Sc2S2O6ClF (space group Pm) by r²SCAN+D3(BJ) (remark: doubtful: it includes the strain energy of another functional's geometry) => ΔH_f -2.44 eV atom⁻¹
In5Al3P5As3 (space group P3m1) by DD-PBE0 => calculated minimum direct energy gap 1.295 eV
Ni2PdPtSi2 (space group P4mm) by DFT-HSE06 => ΔH_f -0.78 eV atom⁻¹
Cs2Na3LiSbAs (space group Pm) by DFT-HSE06 => calculated band gap 0.91 eV
AlBP2 (space group R3m) by DFT-r2SCAN (remark: without LO-TO splitting) => maximum zone-center phonon frequency (no LO-TO splitting) 712 cm^-1
Ti6Ga2C (space group Fm-3m) by DFT-r2SCAN => magnetic moment per atom 0.32 μB/atom
AgPbBr3 (space group Pm), -1.2% biaxial strain in the (001) plane by DFT-PBEsol (remark: doubtful: two programs disagree under PBEsol) => V/N 35.4 Å³/atom
ZrHfS2Se2 (space group C2/m), in the unit cell of HfVS2Se2 by r²SCAN+rVV10 => calculated band gap 0.00 eV
Cd3Hg2S4Se (space group R3m) by Stillinger-Weber (force field) (remark: without LO-TO splitting) => maximum zone-center phonon frequency (no LO-TO splitting) 371 cm^-1
HfSnS4 (space group P3m1), -0.75% biaxial strain in the (0001) plane by r²SCAN+D3(BJ) => a-axis length 3.612 angstrom, c-axis length 11.94 angstrom, density ρ 5.238 g/cm3, average nearest-neighbor distance 2.544 angstrom, smallest first-neighbour distance of sulfur 2.532 angstrom, longest S bond length in the first coordination shell 2.556 angstrom
AlPt6Mg (space group P4/mmm) by DFT-r2SCAN => electron-phonon resistivity at 300 K 19.1 micro-ohm cm
orthorhombic ScLaO3 (space group Pnma), ε_biax = -0.8% in the (001) plane by DFT-r2SCAN => low-frequency dielectric constant 29.3; vs experimental value: unstrained ScLaO3 (Pnma): static permittivity = 30 (298 K)
Bi2Cu2Ba (space group P4/nmm) by DFT-r2SCAN (remark: doubtful) => DOS within ~0.2 eV of E_F 0.358 states/eV per atom
Mo6PtGa (space group Pm-3) by DFT (LDA) => ΔH_f -0.18 eV atom⁻¹
Al2PtMo (space group P4/mmm), in the unit cell of MoCuAl2 by DFT-HSE06 (remark: doubtful: differences from other cells or methods may come from unequal k-meshes, smearings or other settings; without LO-TO splitting) => maximum zone-center phonon frequency (no LO-TO splitting) 371 cm^-1
K4OBrI (space group I4mm) by optB88-vdW => calculated band gap 1.11 eV
B27 TiSi, ε_biax = -1% in the (001) plane by BEEF-vdW => DOS within ~0.2 eV of E_F 0.314 states/eV per atom, elastic strain energy 3.364 meV atom⁻¹, average in-plane stress (tensile positive) -3.375 GPa
HgMg5O6 (space group P-3m1) by rSCAN (remark: doubtful: it includes the strain energy of another functional's geometry) => ΔH_f -2.54 eV atom⁻¹
MgCa5 (space group P4/mmm) by DFT-HSE06 => DOS within ~0.4 eV of E_F 0.821 states/eV per atom
NbZrSb (space group I4/mmm) by DFT-HSE06 => ΔH_f -0.69 eV atom⁻¹
PdPtCuHf (space group Pmmm) by LDA (VWN) => DOS within ~0.2 eV of E_F 0.832 states/eV per atom, average band velocity magnitude at E_F 2.962 10⁵ m/s
GaAl6As5Bi2 (space group R3m) by DFT-r2SCAN => density ρ 4.797 g/cm3, average nearest-neighbor distance 2.496 angstrom, a-axis length 4.148 angstrom, c-axis length 71.40 angstrom, mean distance between the bismuth site and the 4 closest atoms 2.663 angstrom
ScPt2Si2 (space group C2/m) by SOGGA11 => V/N 16.8 Å³/atom
PdPt5Ag2 (space group P2/m) by DFT-r2SCAN => average distance between Pt and its 12 nearest neighbours 2.802 angstrom, average distance between Pd and its 12 nearest neighbours 2.789 angstrom